Calculated properties

vacuum-separated Hf0.5Zr0.5O2 (001) slab containing 6 cation layers and constructed from the monoclinic structure (space group P21/c), Hf and Zr in alternate planes, 2×1 cell, bare, doped with 1 Ca for Hf and 1 O vacancy per 53 Å² cell, dopants in the second cation layer at the face with the lower vacuum level before doping
functional: LDA on r²SCAN+rVV10 geometries
remark: not checked against measurements
solution energy (taking up rock-salt CaO and giving off monoclinic HfO2): 0.550 eV per Ca
change on doping in the vacuum-level step (face with the higher vacuum level before doping minus face with the lower vacuum level before doping): -0.50 eV